DFT results

Crystal, Symmetry, Functional, Remark, me* [m_e]
NaCuHgSiSSe3, No. 1, DFT (r2SCAN), -, 0.15
Ca4ZnSe5, No. 166, DFT (LDA), doubtful, 0.51
TlNO3, R3m, DFT-PBEsol, -, 1.61
sodium trisulfide, No. 43, DFT (r2SCAN), doubtful, 1.40
Sr2ZnO2ClBr, No. 107, PBEsol+U, -, 0.33
BeCd4Se3Te2, Imm2, r²SCAN+D4, -, 0.12
ordered ZnSe0.4Te0.6, No. 119, MVS, -, 0.21
K2SeS, P63mc, DFT-PBEsol, -, 0.51
Cs2NaInBr4, No. 10, rSCAN, -, 0.62
copper(I) dicyanamide, No. 63, rVV10, -, 0.38
BeHg2ZnTe4, No. 160, hybrid DFT (HSE06), -, 0.08
ScCuTe2, No. 113, DFT (r2SCAN), -, 0.46
SrCaMgP2, No. 36, DFT (r2SCAN), -, 0.37
MgAg2SiSe4, No. 121, PBEsol+D3(BJ)-ATM, -, 0.12
ordered CdSi0.5Ge0.5P2, No. 82, DFT (LDA), doubtful, 0.23
BAl3P3As, No. 6, DFT (r2SCAN), doubtful, 0.30